Calculated properties

HSE06 ΔSCF on r2SCAN+rVV10 geometries run on amorphous SiO2 surface with F at an areal density of 4.1 atoms/nm², C atom (bonded to 2 N, and to Si of the surface) of intact adsorbed 1,3-dimethylimidazol-2-ylidene, θ = 0.69 nm⁻² (remark: not checked against measurements; one small patch, and a learned potential made the glass; the surface is metastable, as it has a lower form) finished: C 1s core-level shift vs. C bonded to 2 N in gas-phase 1,3-dimethylimidazol-2-ylidene = 2.21 eV
DFT-r2SCAN run on nickel monosilicide in Pnma, isolated 1.28 nm thick (100) slab, slab of 20 atomic layers cleaved to leave Si 0.87 Å above the underlying Ni plane on each face, upper face carrying an ordered array of 5.4 F adatoms per nm² finished: DOS at EF per conductor atom = 0.469 states/(eV atom)
r2SCAN molecular dynamics run on dimerized Si0.5Ge0.5(100) (2×1) precovered with one H per dimer atom and loaded with an additional 4.9 HCl per nm², recoil ejection of H from the surface, H atom 1.98 Å below the topmost atom, with 1 H-Ge bond to the surface, 3.443 eV recoil along the outward surface normal, 1.22 nm² cell, 0 K, single trajectory finished: height gained by the hydrogen atom after 2.22 fs = 0.53 Å, height gained by the hydrogen atom after 5.2 fs = 1.05 Å, height gained by the hydrogen atom after 9.7 fs = 1.54 Å, height gained by the hydrogen atom after 15.96 fs = 2.02 Å, height gained by the hydrogen atom after 25.19 fs = 2.58 Å, height gained by the hydrogen atom after 33.93 fs = 3.08 Å
rev-vdW-DF2 on r2SCAN+rVV10 geometries run on hydrogenated a-SiCN containing 21 atom % H (Si46N32C26H28 supercell), reaction Si-H + HCl → Si-Cl + H2 of one molecule with one Si-H bond, average of 3 typical bonds (remark: barely checked against measurements; the glass is a bond-switching model; this glass's gap and easiest reactions may be those of defects; probably about 0.2 eV too low, to judge by coupled cluster on molecules; many such bonds gave no path) finished: ΔE‡ (relative to the separated gas molecule and glass) = 1.01 eV, reaction barrier measured from the molecule's most stable state beside the bond = 0.75 eV
CCSD(T)//ωB97X-D3(BJ) run on the gas-phase dissociative ionization e⁻ + SnMe3(GeH3) → SnMe3 + GeH3⁺ + 2 e⁻ (remark: not checked against measurements) finished: thermochemical onset at 0 K = 10.81 eV
DFT-r2SCAN run on Zn-substituted 4H-SiC (P63mc, dopant concentration 7.6×10²⁰ cm⁻³, 1.56% of Si positions), dopants: neutral and periodic, site: hexagonal, neighbors: 4 C, lattice: undoped r2SCAN, site symmetry: 3m, SOC: off (remark: not checked against measurements; another form is close in energy, and other methods may prefer it; the valence band edge is ill-defined) finished: theoretical minority-spin in-gap impurity band centroid above the valence band edge = 0.28 eV, theoretical minority-spin in-gap impurity band minimum (energy above the VBM) = 0.03 eV, theoretical top of the minority-spin in-gap impurity band relative to the VBM = 0.54 eV, occupation of the minority-spin impurity band in the band gap = 34 %, Zn character of the minority-spin in-gap impurity band = 16 %, in-gap IB weight on the NN atoms of Zn (minority spin, ↓) = 37 %
rev-vdW-DF2 run on Al(C2H5)3 adsorbed on Al/Ir-terminated IrAl(110) precovered with 15.6 Ir per nm², 1.02 nm² cell (remark: this method missed its lab check on clean surfaces; a bond is so stretched that an adsorbate may be little more than its pieces; an adsorbed state may be short-lived; it may split as it lands) finished: energy of adsorption (negative = exothermic) = -3.23 eV
r2SCAN+rVV10 run on porous organosilicate glass (SiCOH) with a CH3:Si ratio of 2:3 (Si27C18O45H54 model), reaction Si-CH3 + HBr → Si-Br + CH4 of one molecule with one Si-CH3 bond, average of 3 typical bonds (remark: barely checked against measurements; the glass is a bond-switching model; probably about 0.2 eV too low, to judge by coupled cluster on molecules) finished: ΔE‡ (relative to the separated gas molecule and glass) = 1.50 eV, reaction barrier measured from the molecule's most stable state beside the bond = 1.87 eV
a mean-field microkinetic model on r2SCAN+rVV10//rev-vdW-DF2 (worse than guessing on published processes) run on thermally activated (plasma-free) ALD of CoSi2 on CoSi2(111) with Si termination, half-cycles in the order CoH(PF3)4, SiH3CH3, doses: 10 Pa for 2 s then 100 Pa for 10 s, with 5 s purges (remark: this model missed its lab check; growth from the precursor alone may be false; saturation is unsure, as dense layers rebuild the surface; no growth of CoSi2, with solid SiC favoured; that may be false, as this functional puts deposition too far uphill) finished: net areal density of Co atoms added per cycle at 100 °C = 0.00 atoms/nm², net areal density of Si atoms added per cycle at 100 °C = 0.00 atoms/nm²
PBEsol on r2SCAN geometries run on TiB2 in P6/mmm, dissolved In, rich limits set by the pure elements or spontaneous vacancies, ignoring other compounds (remark: not checked against measurements; may not be converged with the cell's size; this route is in doubt) finished: Ti-rich equilibrium activation enthalpy of interstitial diffusion, with its most stable site as the zero of energy = 10.06 eV, B-rich equilibrium activation enthalpy of interstitial diffusion, with its most stable site as the zero of energy = 13.40 eV
ωB97M-V/SMD//B3LYP-D4 run on the aqueous cleavage of the Ge-Ge bond of GeH(GeH3)(OH)-GeH3 (a cluster model of germanium) by OH⁻ with N(CH3)4⁺, 3 further explicit waters, etchant at 1 mol/L, its parts already together, associative path (remark: this method missed its lab check; ωB97M-V's barriers for Ge and SiGe are far above those from measured etch rates) finished: gas-phase electronic contribution to the activation free energy at 25 °C = -74.1 kJ mol⁻¹, contribution of implicit solvation to the free energy of activation at 25 °C = 96.5 kJ mol⁻¹, ZPE contribution to ΔG‡ at 25 °C = -7.2 kJ mol⁻¹, thermal contribution to the activation enthalpy (excluding zero-point energy) at 25 °C = 1.7 kJ mol⁻¹, −TΔS‡ at 25 °C = 50.2 kJ mol⁻¹
HSE06 ΔSCF on r2SCAN geometries run on amorphous phase of In-Ga-Zn-O with 1:1:2 cation stoichiometry, Ga atom (with a share of the trapped electrons; neighbours O at 1.89, 1.90 and 1.91 Å; nearest metal In at 2.66 Å; 1.63 Å from the defect) at an O vacancy holding one H (charge -1; as H on metal; the missing O was bonded to 1 In, 1 Ga and 2 Zn; nearest metals In at 1.6 Å, Ga at 1.6 Å, Zn at 2.5 Å, Ga at 2.9 Å and Zn at 2.9 Å) (remark: not checked against measurements; a learned potential made the glass; metals trap two of the electrons, and in HSE06 such forms are almost never as stable as charge +1; without the cell's charged background, about 0.2 eV higher per unit of positive charge) finished: Ga 2p core-level binding energy shift relative to the Ga average in the defect-free film = -0.59 eV
PBEsol on HSE06 geometries run on 4H-SiC in P63mc, Ta on Si's site, 4H polytype, charge 0, spin 1/2, on the quasi-cubic site of Si, about C1 symmetry, nucleus: Si with 4 C at 1.87 to 1.91 Å, 2.99 Å from the atom with the most spin (remark: not fully relaxed; rough, as it's sensitive to the k-mesh; the isotropic part lacks core polarization) finished: ²⁹Si isotropic hyperfine coupling constant = -38.7 MHz, b(²⁹Si) (A∥ = a + 2b) = -0.71 MHz
r2SCAN ΔSCF run on diamond cubic elemental silicon, substitutional tellurium atom neighboring a substitutional selenium atom (TeSi–SeSi), charge +2, atom: Si with 3 Si at 2.34 to 2.35 Å and 1 Se at 2.40 Å, 2.4 Å from the defect (remark: such values missed their lab check; one k-point can split like atoms by about 0.3 eV; the frozen core may make Si's shifts 10 to 20% too large) finished: Si 2p XPS chemical shift relative to the defect-free host = 1.24 eV, initial-state contribution to the Si 2p core-level shift relative to the perfect crystal = 1.29 eV, ΔEB(Si 2p) due to final-state effects (vs. the pristine host) = -0.05 eV
r2SCAN+rVV10 run on fluorinated m-ZrO2(-111) with 18.0 F/nm², reaction Zr* + 4 F* + Zn(C2H5)2(g) → Zr vacancy + ZrF3(C2H5)(g) + ZnF(C2H5)(g) at a top Zr atom (originally bonded to 6 F; already out on the surface, 6.4 Å from its lattice site), 1.33 nm² cell of a rebuilt version of the surface (remark: this method missed its lab check on which materials etch; the surface has many rebuilt forms, and lower ones may exist; the surface is metastable, as it has a lower form) finished: overall reaction energy, normalized per atom removed = 3.65 eV
HSE06 on r2SCAN geometries run on amorphous Ga-Zn oxide (Ga:Zn = 1:5), Zn atom (bonded to 5 O; 3.54 Å from the defect) at interstitial H (charge +1; as a hydroxyl; nearest metals Zn at 2.4 Å, Zn at 2.5 Å, Zn at 2.5 Å, Zn at 2.6 Å and Zn at 2.8 Å) (remark: such values missed their lab check; a learned potential made the glass; includes a lasting rearrangement of the glass; the sign means little, as η is near 1) finished: nuclear quadrupole coupling constant C_Q of ⁶⁷Zn = -14.8 MHz
DFT-HSE06 run on A-lanthanum(III) oxide, strontium dopant on a lanthanum site neighboring a hafnium dopant on a lanthanum site (SrLa–HfLa), energetically preferred configuration in each charge state (remark: not checked against measurements) finished: charge-state transition level (−/0) referenced to the VBM = 4.81 eV, pressure dependence of the (0/-1) level above EV, d(ET − EV)/dP = 21 meV/GPa, pressure coefficient of the (0/-1) transition level relative to the conduction band, as depth below the CBM = -15 meV/GPa
HSE06 on r2SCAN geometries run on amorphous ternary oxide containing gallium and zinc in a mole ratio of 1 to 2, Ga atom (bonded to 4 O at 1.80 to 1.85 Å), pristine structure from quench run 7 (remark: such values missed their lab check; a learned potential made the glass) finished: ⁷¹Ga quadrupolar coupling constant C_Q = 17.9 MHz
ωB97X-D3(BJ) run on transition state of the gas-phase oxidative addition WCp2 + GeH4 → WH(GeH3)Cp2, along the triplet reaction path finished: length of the breaking Ge–H bond = 1.72 Å, MBO of the breaking Ge–H bond = 0.51, length of the forming W–Ge bond = 2.82 Å, Mayer bond order of the incipient W···Ge bond = 0.50, length of the forming W–H bond = 1.94 Å, Mayer bond order of the incipient W···H bond = 0.39
r2SCAN+rVV10 run on hydroxylated anatase TiO2(001), with 4.7 terminal OH per nm², reaction O-H* + TiBr4 → O-TiBr3* + HBr (first ligand exchange), 1.28 nm² cell (remark: other bonds change too) finished: ZPE(TS) − ZPE(adsorbed state) = -0.12 eV, change in zero-point energy on adsorption, before reaction = 0.02 eV
RPBE//r2SCAN+rVV10 run on hydroxylated monoclinic HfO2(-111), with 2.3 terminal OH, 2.3 bridging OH and 2.3 H2O per nm², reaction O-H* + Si2Cl6 → O-Si(SiCl3)Cl2* + HCl (first ligand exchange; SiCl3 = trichlorosilyl), 1.31 nm² cell (remark: not checked against measurements) finished: ΔE_rxn (separated reactants → separated products, best site found) = 0.66 eV
r2SCAN+rVV10//rev-vdW-DF2 run on the reaction Al(C2H5)(EtCp)* → Al(EtCp)* + C2H5* on Al-terminated NiAl(100) (remark: the same calculation in rev-vdW-DF2 missed its lab check; an adsorbate's ring lies on the surface, and has nearly left its metal; the saddle is mainly another motion than the bond's breaking) finished: Ea from the adsorbed reactant = 0.40 eV
DFT-r2SCAN run on lanthanum in place of an zirconium atom in amorphous Ru50Zr50, arithmetic mean over sites (remark: a learned potential made the glass) finished: Bader effective charge of La, positive for electron loss = 1.04 e, atoms-in-molecules (AIM) volume of La = 19.8 Å^3, magnetic moment on La = 0 μ_B, dNN of La = 2.55 Å
TASK run on oxygen vacancy close to the interface between amorphous SiO2 and (-201) β-Ga2O3, site 3.8 Å inside β-Ga2O3, measured from interface 2, coordinated by 3 Ga (remark: one site in one model; the same calculation in HSE06 missed its lab check) finished: Fermi-level position of the +2/0 charge-state crossover above the β-Ga2O3 VBM = 2.03 eV
HISS run on wurtzite gallium(III) nitride, magnesium dopant on a gallium site neighboring a lithium dopant on a gallium site (MgGa–LiGa), net magnetization 2 μB (q = -1), 1 μB (q = -2) (remark: the pair isn't bound at some charges; such values missed their lab check) finished: Franck–Condon relaxation energy in charge state -1 after a vertical transition from charge state -2 = 0.79 eV, Huang–Rhys factor in charge state -1, starting from the geometry of charge state -2 = 19, effective vibrational energy ħΩ of the charge -1 state along the -1/-2 configuration coordinate = 37 meV, Franck–Condon relaxation energy in charge state -2 after a vertical transition from charge state -1 = 0.90 eV, Huang–Rhys factor in charge state -2, starting from the geometry of charge state -1 = 19, effective vibrational energy ħΩ of the charge -2 state along the -1/-2 configuration coordinate = 43 meV
ωB97M-V/C-PCM//B3LYP-D4 run on aqueous-phase reaction between H2O and Ge(OH)(OGeH3)3 forming GeH3(OH) and Ge(OH)2(OGeH3)2, 1 M undissociated species in pure water, implicit solvent only (remark: checked against only a few measurements) finished: Gibbs free energy change for the reaction at 25 °C = -1.7 kJ mol⁻¹
r2SCAN on HSE06 geometries run on wurtzite aluminium nitride, vacant nitrogen site neighboring a hafnium dopant on an aluminum site (VN–HfAl), charge +1, spin 1/2, about Cs symmetry, nucleus: N with 4 Al at 1.86 to 1.91 Å, 4.23 Å from the atom with the most spin, mean of 2 alike finished: ¹⁴N nuclear quadrupole coupling constant = 0.29 MHz, Voronoi spin population of the atom = 0.008 electrons
PBE0-D3(BJ)/SMD//B3LYP-D4 run on the aqueous cleavage of the Sn-N bond of SnF3-NHSn(OH)3 (a cluster model of the oxidised surface of a nitride of Sn) by HF with H3O⁺, 3 further explicit waters, etchant at 1 mol/L, its parts already together, a path on which the metal first binds the new group (remark: this method missed its lab check; includes the metal's uptake of water; the metal may hold too few waters; forms with a further bridge, which can be much lower, were left out) finished: Gibbs free energy of association of the separated reactants into the reactant complex at 25 °C = -163.2 kJ mol⁻¹, Gibbs activation energy ΔG‡ of TS1 measured from the separate reactants (2 H transfers with formation of the Sn-F bond, 25 °C) = -118.7 kJ mol⁻¹, ΔG of the intermediate vs. separated reactants (bond intact, new ligand other than H2O on the metal, 25 °C) = -187.9 kJ mol⁻¹, Gibbs free energy of TS2 (Sn–N bond cleavage with H transfer) relative to the separated reactants at 25 °C = -89.8 kJ mol⁻¹, free energy of the product complex with respect to the isolated reactants at 25 °C = -219.3 kJ mol⁻¹
DFT-r2SCAN run on amorphous phase of In-Ga-Zn-O with 1:2:1 cation stoichiometry, 11 O atoms (those within 4 Å of the defect) at an O vacancy (charge 0; the missing O was bonded to 1 In and 2 Ga; nearest metals Ga at 1.5 Å, Ga at 1.6 Å, In at 2.3 Å, Zn at 2.9 Å and Zn at 2.9 Å) (remark: not checked against measurements; a learned potential made the glass) finished: average defect-induced change in the initial-state O 1s binding energy of the same atoms = -0.06 eV
HISS run on C in Fd-3m, Re on C's site, net spin 2 μB at charge +1 and 1 μB at charge 0 (remark: such values missed their lab check) finished: emission FWHM at 0 K for electron capture in charge state +1 = 0.14 eV, emission linewidth at 0 K for hole capture by the 0 charge state = 0.13 eV
DFT-PBEsol run on amorphous Si3N4 with surface NH2 (4.3 nm⁻²) and NH (4.3 nm⁻²), band of the antisymmetric N-H stretch of weakly hydrogen-bonded NH2 bonded to Si (mixed with the symmetric N-H stretch of hydrogen-bonded NH2 bonded to Si; one mode per cell) at the reacting site before the step N-H* + HfCl4 → N-HfCl3* + HCl, supercell cross-section 1.2 nm² (remark: one small patch, and a learned potential made the glass) finished: bond length averaged over the stretching bonds = 1.029 Å
G0W0@ωB97X-D3(BJ)//ωB97X-D3(BJ) run on gaseous Ru(C2H4)(CO)2, name: dicarbonyl(ethylene)ruthenium (remark: not checked against measurements) finished: electron binding energy of occupied level 13, numbered downward from the highest with degenerate levels taken together = 24.1 eV, electron binding energy of occupied level 14, numbered downward from the highest with degenerate levels taken together = 34.2 eV